DFT results

According to PBEsol+U+V, LiCr2Mo3O12 [P-1] (element: Mo) has a mean linear-response U of 4.33 eV, an average metal–ligand intersite Hubbard V from linear response of 1.29 eV and a d-projected weight at the valence-band maximum (VBM) within PBEsol+U+V of 61 %.
At the PBEsol+U+V level, Sr2MnHfO6 [I4/m] (element: Mn) shows a mean linear-response U of 7.50 eV, an average metal–ligand intersite Hubbard V from linear response of 1.46 eV and a d-projected weight at the valence-band maximum (VBM) within PBEsol+U+V of 0.00 %.
At the PBEsol+U+V level, α-Sr2CrO4 [I4/mmm] (element: Cr) shows a mean linear-response U of 7.11 eV, an average metal–ligand intersite Hubbard V from linear response of 1.51 eV and a d-projected weight at the valence-band maximum (VBM) within PBEsol+U+V of 4 %.
According to PBEsol+U+V, MnAlSbO5 [Pbam] (element: Mn) has a mean linear-response U of 7.55 eV, an average metal–ligand intersite Hubbard V from linear response of 1.15 eV and a d-projected weight at the valence-band maximum (VBM) within PBEsol+U+V of 6 %.